TiV2Cr [P4/mmm], (110) surface, 4.1 Å film by r2SCAN+rVV10 -> density of states within about 0.2 eV of the Fermi level 1.333 states/eV per atom